When rock-salt NbC is calculated with r2SCAN + Boltzmann transport (remark: this method missed its lab check), the phonon-limited electrical resistivity at 295 K is 24.6 μΩ-cm and the phonon-limited electrical resistivity at 373 K is 32.2 μΩ-cm.